Simulation summary

HfZrCoSi2 (space group C2/m), (010) surface, 7.7 Å film by HSE06 -> computed bandgap 0.00 eV
hexagonal NbPtGe (space group P-6m2, No. 187), neutral antisite Pt on the Ge sublattice, supercell of 36 atoms by rev-vdW-DF2 -> density of states within about 0.4 eV of the Fermi energy 0.648 states/eV per atom
orthorhombic YSc₆GaN₈ (space group Pmm2, No. 25), P substitutional on N (site 4 of 8), 1 in every 16 substituted by DD-r2SCANH -> computed largest energy gap near the Fermi level 0.753 eV, computed E_gap (HOMO-LUMO) 0.753 eV
triclinic Hg₆Zn₃TeS₅Se₃ (space group P1, No. 1), dopants close together by MACE-MPA-0 (machine-learned potential) -> pair interaction energy E_int (negative values indicate attraction) -0.174 eV
rhombohedral Zr₂AlN (space group R-3m, No. 166), (11-20) surface, d_slab = 9.6 Å by LDA -> density of states within about 0.2 eV of the Fermi energy 0.483 states/eV per atom
La₆GaSn₂, (10-10) film, approximately 7 Å thick, indexed in the ordered unit cell, with Ce on the outermost La sites by LDA -> density of states within about 0.2 eV of the Fermi energy 3.474 states/eV per atom, spin polarization near the Fermi level 55.45 %, maximum local spin moment 0.931 Bohr magnetons
orthorhombic Zr₂MoSi₆ (space group C222, No. 21) by r2SCAN -> density of states within about 0.2 eV of the Fermi energy 0.240 states/eV per atom
rhombohedral ordered Cd₀.₂Hg₀.₄Zn₀.₄Te (space group R3m, No. 160), (010) surface, d_slab = 8.9 Å by SevenNet-0 (machine-learned potential) -> specific surface energy 0.12 J/m²
orthorhombic Ca₂CdSbBi (space group Cmc2₁, No. 36), neutral antisite Sb on the Cd sublattice, 30-atom cell, chemical potentials of the pure elements by rev-vdW-DF2 -> defect formation energy 1.39 eV
rhombohedral CoB₂SnO₆ (space group R-3, No. 148), Sb substitutional on Sn, 1 in every 4 substituted by HLE17 -> total spin moment per cell 11 Bohr magnetons, maximum local spin moment 2.690 Bohr magnetons
PdNiZn5 (space group P4/mmm), neutral Zn interstitial, 28-atom cell, from the pure elements by MACE-MPA-0 (machine-learned potential) (remark: doubtful: it relaxed to a cell whose proportions differ from the given one's by over 8%) -> defect formation energy -0.53 eV
YZrN2 (space group R-3m), (11-20) surface, 13.2 Å film by PET-OMAD-S (machine-learned potential) -> specific surface energy 2.53 J/m²
orthorhombic WRh₃ (space group Pmmn, No. 59), (100) surface, d_slab = 4.3 Å by HLE17 -> WF 5.49 eV
rhombohedral Mn₅Al₈, Mg substitutional on Mn (next to 6 Al and 6 Mn), 1 in every 10 substituted by HSE06 -> density of states within about 0.4 eV of the Fermi energy 0.375 states/eV per atom, spin polarization near the Fermi level -24.56 %, maximum local spin moment 3.738 Bohr magnetons
β-NaN₃ by HSE06 -> unit cell dimension a 3.683 angstrom, unit-cell parameter c 15.21 angstrom, density 1.812 g/cm3, average nearest-neighbour interatomic distance 1.507 angstrom, shortest interatomic distance 1.166 angstrom [lab value: a = 3.64, c = 15.2 Å (F5_1 type), density 1.85 g/cm³ (298 K)]
rhombohedral Pd₂Sn₄Sb (space group R-3m, No. 166), Ag substitutional on Pd, 1 in every 8 substituted by HSE06 -> substitution energy E_sub 1.54 eV